Calculated properties

zinc-blende InP (F-43m), Be substituting for In, 1 in 16; HSE06 (remark: doubtful); substitution energy 1.2 eV
ordered Si0.5Ge0.5O2 (Cmmm, No. 65), (010) facet, 6.1 Å film; r2SCAN+rVV10 (remark: doubtful: it includes the strain energy of another functional's geometry); surface energy 1.3 J/m²
SrAuIn (Pnma), (100) surface, 11.5 Å film; r2SCAN+SOC; density of states within about 0.2 eV of the Fermi level 0.622 states/eV per atom
IrLi2Na2O4 (C2/m, No. 12), neutral oxygen vacancy (3-fold site), 27-atom cell; HISS; calculated gap between filled and empty levels 2.197 eV; net spin moment of the cell 3 μB; largest spin moment on one atom 0.645 μB
ZnSr2Ba (P4/mmm, No. 123), (110) facet, 8.4 Å film; r2SCAN+SOC (remark: doubtful); density of states within about 0.2 eV of the Fermi level 1.139 states/eV per atom
Y6FeSb2 (P-62m), Si substituting for Sb, 1 in 6; HSE12s (remark: doubtful: the cells may be in different spin or electronic states, so their differences needn't come from the stated change); density of states within about 0.4 eV of the Fermi level 0.522 states/eV per atom; spin polarisation near the Fermi level 0.25 %; net spin moment of the cell 6.578 μB; largest spin moment on one atom 3.541 μB
SrPt4Ge12 (Im-3); rev-vdW-DF2; density of states within about 0.4 eV of the Fermi level 0.482 states/eV per atom
KHgSe (C2/m); WC; calculated band gap 0.7 eV
Ni2ZrSi2 (I4/mmm, No. 139), cobalt replacing nickel, 1 in 10; LDA; density of states within about 0.4 eV of the Fermi level 0.630 states/eV per atom; spin polarisation near the Fermi level -1.61 %; net spin moment of the cell 0.656 μB; largest spin moment on one atom 0.339 μB
Al3Pt2 (P-3m1, No. 164), tin replacing aluminum (11-fold site), 1 in 27; HSE06 (remark: doubtful: it includes the strain energy of another functional's geometry); substitution energy 1.3 eV
Ca2Rh3AgO8 (R3m), neutral Ca vacancy (6-fold site), 56-atom cell; r²SCAN (remark: doubtful: the run may have ended in a false, metastable or unconverged electronic or spin state); largest spin moment on one atom 0.409 μB
GaBSi4P2 (I-4, No. 82); HSE06; formation energy -0.1 eV per atom
AgSb3Te4 (I4/mmm); r²SCAN; lattice constant a 6.239 Å; lattice constant c 12.26 Å; density 6.844 g/cm³; mean distance to the nearest neighbour 3.056 Å; mean distance from Sb to its 6 nearest neighbours 3.106 Å
molybdenum mononitride (P63/mmc, No. 194), neutral nitrogen vacancy, 32-atom cell; MS2; density of states within about 0.4 eV of the Fermi level 0.405 states/eV per atom
VNb4TaC3 (P1, No. 1), neutral vanadium vacancy, 36-atom cell; PBEsol; density of states within about 0.4 eV of the Fermi level 0.534 states/eV per atom
ordered NbW1.5Mo0.5C3 (Pmm2, No. 25); SCAN; density of states within about 0.4 eV of the Fermi level 0.445 states/eV per atom
MgZrNi2Bi2 (I-42d); PBEsol; lowest optical phonon at the zone centre (negative if imaginary) 74.48 cm⁻¹
Al7Cu2NiPt2 (Cm, No. 8), neutral copper vacancy (next to 5 Al and 3 Ni), 36-atom cell, from the pure elements; PBEsol (remark: doubtful); formation energy 0.5 eV
AgYBaTe3 (Cmcm, No. 63), bismuth replacing tellurium (3-fold site), 1 in 18; rev-vdW-DF2 (remark: doubtful: it includes the strain energy of another functional's geometry); substitution energy 2.0 eV
WYO4 (C2/c, No. 15), (010) facet, 5.5 Å film; PBEsol (remark: doubtful: the cell's symmetry or starting geometry may have kept it from a lower structure); work function 3.4 eV
Au4Y2Mg3 (P-3m1, No. 164), (10-10) facet, 8.2 Å film; HSE06; calculated band gap 0.0 eV
MnSbTe (P3m1, No. 156), ultrathin sheet, 1 layer; rev-vdW-DF2+SOC (remark: doubtful); work function 4.8 eV
LaCoAs2 (P4/nmm), (100) surface, 11.7 Å film; PBEsol+DMFT; largest lasting moment of a d shell in the paramagnet 0.317 μB; largest instantaneous moment of a d shell 1.448 μB; mass enhancement of the quasiparticles 1.351
Al2Au2Zr (P4/nmm, No. 129), (100) facet, 6.1 Å film; PET-OMat-S (machine-learned potential); surface energy 1.2 J/m²